HSE06 on r2SCAN+rVV10 geometries run on wurtzite GaN doped with 16.7% Sc on the cation sites, (0001) film, equibiaxial strain -3%, one SQS realization, cell contents Ga40Sc8N48 (remark: this method missed its lab check) finished: theoretical E_g (counting any defect levels) = 3.73 eV